First-principles data

* FrLi2As in Pmmn: HSE electron effective mass 0.18 m_0
* YbAl3B4O12 in R32, neutral B vacancy (site 2 of 2), 40-atom cell, from the pure elements: GGA-PBEsol energy of formation 10.75 eV
* ScAgZnAl in F4̄3m, no. 216, (110) slab, 9.1 Å thick: DFT-LDA calculated energy band gap 0.00 eV
* CaMgAu₂ in R3̄m, no. 166, (112̄0) slab, 7.0 Å thick: HSE (remark: doubtful: it includes the strain energy of another functional's geometry) specific surface energy 0.79 J/m^2
* Ba₃MoO₆ in R3̄, no. 148: r²SCAN bulk modulus B 87 GPa
* NbSiSb in P4/nmm, no. 129: PBEsol+DMFT largest long-lived d-shell local moment in the paramagnetic state 0.054 μB, largest instantaneous d-electron local moment 1.714 μB, quasiparticle mass enhancement 1.066
* NbMo₃S₄Se₄ in P6̄m2, no. 187: DFT-LDA DOS near E_F (about ±0.4 eV) 0.232 states/eV per atom
* La₂AuZnSi₂ in P6̄m2, no. 187, (112̄0) slab, 8.5 Å thick: HSEsol (remark: doubtful: it includes the strain energy of another functional's geometry) specific surface energy 1.39 J/m^2
* HgZn2S3 in R3m, (11-20) surface, 5.8 Å film: HSEsol electron affinity 3.75 eV
* ordered Cs₀.₂₅Rb₀.₇₅MgP in I4mm, no. 107: HSE electron effective mass 0.20 m_0
* IrSn in P-3m1, Hf substituting for Sn, 1 in 18: HSE DOS near E_F (about ±0.4 eV) 0.308 states/eV per atom
* gamma-InSe in R3m, Pt substituting for Se (site 2 of 2), 1 in 14: r²SCAN+D3(BJ) cell parameter a 4.004 angstrom, unit-cell parameter c 24.66 angstrom, average nearest-neighbor distance at the 3-coordinate dopant site 2.619 angstrom, change in cell volume per atom -3.763 %
* Al₈C₃N₄ in R3̄m, no. 166, Si substituting for Al (SiAl) (next to 3 C), with 3.12% silicon: r²SCAN-L DOS near E_F (about ±0.4 eV) 0.046 states/eV per atom
* Ni₂Ge₃O₈ in C2/m, no. 12, (110) slab, 4.9 Å thick: r²SCAN maximum site-projected spin moment 1.626 μB
* TaW5Mo4 in P4/mmm, (110) surface, 8.9 Å film: rev-vdW-DF2 (remark: doubtful: it includes the strain energy of another functional's geometry) specific surface energy 3.38 J/m^2
* chalcopyrite AgAlS₂, Ir substituting for Al (IrAl), substitution level 1/8: GGA-PBEsol calculated HOMO-LUMO energy gap ΔE_HL 0.000 eV
* LaPdIn₂ in Cmcm, no. 63, (001) slab, 7.5 Å thick: r²SCAN DOS near E_F (about ±0.2 eV) 0.769 states/eV per atom
* Cs₄RuO₄ in I4/m, no. 87, (001) slab, 5.9 Å thick: HSEsol (remark: not the ground state) calculated energy band gap 2.02 eV
* D019 Mg3Y in P63/mmc, neutral Mg vacancy, 24-atom cell: r²SCAN DOS near E_F (about ±0.4 eV) 0.746 states/eV per atom
* TiAlNb₂C₄ in P1̄, no. 2, neutral vacancy on the Ti sublattice (VTi), 32-atom host supercell: r²SCAN average nearest-neighbor outward relaxation at the defect site 0.083 angstrom, largest displacement of a host atom 0.156 angstrom
* CdGe₂O₅ in P1̄, no. 2, Au substituting for Cd (AuCd), substitution level 1/4: HSE12 calculated widest gap in the density of states around E_F 2.902 eV, calculated HOMO-LUMO energy gap ΔE_HL 2.902 eV, total magnetic moment per cell 1 μB, maximum site-projected spin moment 0.588 μB
* U₂Cu₂As₃O in P4/nmm, no. 129: DFT-LDA DOS near E_F (about ±0.4 eV) 1.448 states/eV per atom, spin polarization P close to the Fermi level 75.01 %, maximum site-projected spin moment 2.085 μB
* Co2PtAl3 in P4/mmm, (110) surface, 7.9 Å film: r²SCAN work function Φ 5.02 eV
* FeNi₂ in Cmcm, no. 63, (001) slab, 8.7 Å thick: GGA-PBEsol calculated energy band gap 0.00 eV